Calculated properties

## CsCl-type TiRu, Pb_Ru, with 6.25% lead
vdW-DF-cx results
D(E) averaged from about 0.4 eV below to about 0.4 eV above EF: 0.460 states/eV per atom